Simulation summary

Formula	System	Method	Remark	Thermodynamic threshold energy at 0 K [eV]
gas-phase dissociative ionization e⁻ + Co(CO)2(NO)(py) → Co(CO)2(py)⁺ + NO + 2 e⁻	py: pyridine	r²SCAN-D4//ωB97X-D3(BJ)	not checked against measurements	8.64
gas-phase dissociative ionization e⁻ + Co(CO)(NO)(NMe3) → Co(CO)(NO) + NMe3⁺ + 2 e⁻	-	r²SCAN-D4//ωB97X-D3(BJ)	not checked against measurements	8.93
gas-phase electron-impact dissociative ionization HfCl3(OAc) + e⁻ → OAc⁺ (rearranged) + HfCl3 + 2e⁻	-	CCSD(T)//ωB97X-D3(BJ)	not checked against measurements	13.44
gas-phase dissociative ionization e⁻ + GeCl2(NMe2) → GeCl2 + NMe2⁺ (rearranged) + 2 e⁻	-	CCSD(T)//ωB97X-D3(BJ)	not checked against measurements	7.03
gas-phase dissociative ionization e⁻ + Sb(SMe)3 → Sb(SMe)2⁺ + SMe + 2 e⁻	-	B2GP-PLYP-D3(BJ)//ωB97X-D3(BJ)	not checked against measurements	9.18
gas-phase dissociative ionization e⁻ + NbCl5(NMe3) → NbCl5⁺ + NMe3 + 2 e⁻	-	r²SCAN-D4//ωB97X-D3(BJ)	not checked against measurements	10.87
the gas-phase dissociative electron attachment e⁻ + La(NH2)(OiPr)2 → La(NH2)(OiPr)⁻ + OiPr	-	r²SCAN-D4//ωB97X-D3(BJ)	not checked against measurements	4.06
gas-phase dissociative ionization e⁻ + SiI(NMe2)3 → SiI(NMe2)2 + NMe2⁺ (rearranged) + 2 e⁻	-	PBE0-D3(BJ)//ωB97X-D3(BJ)	not checked against measurements	9.76
gas-phase reaction e + NbCl5(OH2) → H2O⁺ + NbCl5 + 2e	-	CCSD(T)//ωB97X-D3(BJ)	not checked against measurements	13.19
gas-phase ion-pair formation e⁻ + InCl3(OMe2) → InCl3⁻ + Me2O⁺ + e⁻	-	CCSD(T)//ωB97X-D3(BJ)	not checked against measurements	8.60
gas-phase dissociative ionization e⁻ + Ta(CH2SiMe3)Cl4 → TaCl4 + CH2SiMe3⁺ (rearranged) + 2 e⁻	-	PBE0-D3(BJ)//ωB97X-D3(BJ)	not checked against measurements	8.97
gas-phase dissociative electron attachment e⁻ + SbMe2(tBu) → SbMe2 + tBu⁻	-	PBE0-D3(BJ)//ωB97X-D3(BJ)	not checked against measurements	2.27